Simulation summary

Tl4Dy3TmS8 (R-3m) by hybrid DFT (HSE06) (remark: 4f levels left out) => computed band gap 2.0 eV
Ca2Sb (I4/mmm) by GW (G₀W₀@HSE06) => computed band gap 0.8 eV
tetragonal NbV<sub>2</sub>In (#123) by DFT (r2SCAN) => computed band gap 0.0 eV
monoclinic CrAmOS<sub>2</sub> (#12) by hybrid DFT (HSE06) => computed band gap 1.2 eV
Ag3SbBr2F6 (C2/m) by hybrid DFT (HSE06) => computed band gap 2.8 eV
orthorhombic CsAg<sub>4</sub>Cl<sub>7</sub> (#71) by hybrid DFT (HSE06) => computed band gap 0.0 eV
sodalite-type C4A3 by GW (G₀W₀@r²SCAN) => computed band gap 6.8 eV
monoclinic Ca<sub>2</sub>ZnIn<sub>3</sub> (#8) by DFT (r2SCAN) => computed band gap 0.0 eV